Calculated properties

compound; space group; case; functional; remark; result
magnesium orthovanadate; I-4, tetragonal; -; r²SCAN+U; -; ΔE_f -2.8 eV atom⁻¹
Ba1 Be1 Se2; I-42d, tetragonal; -; r²SCANh; -; theoretical band gap E_g 2.6 eV
Sb2Te3; C2/m; -; rev-vdW-DF2; -; "weighted surface energy of the Wulff shape 0.32 J/m2; percentage of total facet area from the dominant form in the equilibrium morphology 30 %; equilibrium crystal shape (ECS) flatness 1.51; Wulff shape elongation 1.25; Wulff shape sphericity Ψ 0.87; formation energy of a 5 nm nanoparticle -0.014 eV atom⁻¹"
Be4 Sb2 Te3; P-4m2, tetragonal; -; DFT-r2SCAN; -; K_0 54 GPa
Au1 Cu3 O4; P2/m, monoclinic; (001) surface plane, slab: large; DFT-r2SCAN; -; E_ad of F using r²SCAN 0.90 eV
Mg2VN3; Cmc21; -; r²SCAN+rVV10; -; ΔE_f -1.2 eV atom⁻¹
Al2 Ir2 La3 O12 Sr1; R-3, rhombohedral; (01-12) surface plane; DFT-r2SCAN; -; surface energy γ 1.6 J/m2
Hg5 La2 Sn3; Cmmm, orthorhombic; (010) surface plane; the study of adsorption in HSE06+D4 (starting from r²SCAN's structures); -; adsorption energy ΔE_O calculated with HSE06+D4 0.96 eV
Ac1 O4 Ta1; P2/c, monoclinic; -; r²SCAN+rVV10; -; volume per atom 15 Å3/atom
As1 Ge2 P3 Zn2; C2, monoclinic; -; DFT-r2SCAN; -; K_0 81 GPa
Cu1 W4 Zr1; P4/nmm, tetragonal; -; DFT-r2SCAN; -; "modulus of rigidity 103 GPa; Young's modulus of elasticity 269 GPa"
Fe1 Ga6 Ni1; Pmn21, orthorhombic; (111) surface plane; r²SCAN+rVV10; -; surface energy γ 1.1 J/m2
Al8 Li1 O18 Rb1 V2; P-3m1, trigonal; -; DFT-HSE06; -; theoretical band gap E_g 4.7 eV
Ba4 Sb4 Si1; P42/nmc, tetragonal; hydrogen at an interstitial site (H_i); r²SCAN, against HSE06's band edges; -; "donor level below the CBM 0.36 eV; energy of the defect's acceptor level (E_VBM = 0) 0.17 eV; deepest defect level measured from the nearest band edge 0.17 eV; formation energy of H_i⁺ at the VBM 0.78 eV"
Al2 Ni5 Pd1; P4/mmm, tetragonal; neutral aluminum vacancy (V_Al), Al-rich; DFT-r2SCAN; -; E_f 3.5 eV
Pt7 Te13; P3, trigonal; -; r²SCAN+rVV10; -; K_0 48 GPa
NaAlSnP2; Pnma; -; r²SCAN+rVV10; -; K_0 48 GPa
S1 Se1 Si2 Te2; C2, monoclinic; -; r²SCAN+rVV10; -; "modulus of rigidity 14 GPa; Young's modulus of elasticity 35 GPa"
Co1 Ga1 W2; P4/nmm, tetragonal; -; DFT-r2SCAN; -; K_0 213 GPa
Cr1 Mg24 O32 V3 Zn4; I4/mmm, tetragonal; -; r²SCANh; -; ΔE_f -2.7 eV atom⁻¹
NiAs-type barium oxide; P63/mmc, hexagonal; (10-12) surface plane; r²SCAN+rVV10; -; surface energy γ 0.8 J/m2
Ba4 Mg1 O12 Te2 Zn1; R-3m, rhombohedral; -; r²SCAN+rVV10; -; ΔE_f -2.5 eV atom⁻¹
As3 Li3 Sn1 Th1; R-3m, rhombohedral; -; r²SCAN+rVV10; -; volume per atom 22 Å3/atom
Ag1 O10 Rh3 V2; R-3m, rhombohedral; -; r²SCAN+rVV10; -; "calculated density 5.64 g/cm³; formation energy with respect to competing phases 162 meV per atom; cohesion energy 5.14 eV atom⁻¹"
Al4 Co2 Ga1 Zr1; I4/mmm, tetragonal; -; DFT-r2SCAN; the magnetic order is undecided; "largest local moment 0.26 μ_B; magnetization 0.05 T; modulus of the electron spin polarization P(E_F) 19 %; energy of the lowest non-ferromagnetic order relative to the ferromagnetic state 4 meV per magnetic atom"
LaWN2; Pnma; -; DFT-r2SCAN; -; magnetic moment per atom 0.0 μ_B/atom
W7Mo; R-3m; (01-12) surface; DFT-r2SCAN; on (01−12), with the saddle 0.21 eV below the gas; E_a(H2O(g) dissociative adsorption, r2SCAN) 0.00 eV
Ir8 K15 O30 Sc7; C2/m, monoclinic; -; the study of doping limits (r²SCAN, against HSE06's band edges); -; p-type doping limit relative to the valence band maximum -1.63 eV
ScZrGe2; P2/c; -; r²SCAN+rVV10; -; "modulus of rigidity 66 GPa; Young's modulus of elasticity 165 GPa"
Ge2 O6 Si1; Ibam, orthorhombic; -; r²SCAN+rVV10; -; magnetic moment per atom 0.0 μ_B/atom
Ba2 F7 Tl1; P21/c, monoclinic; -; DFT-r2SCAN; -; volume per atom 16 Å3/atom
PaCo4Te; R3m; -; DFT-r2SCAN; -; "modulus of rigidity 39 GPa; Young's modulus of elasticity 107 GPa"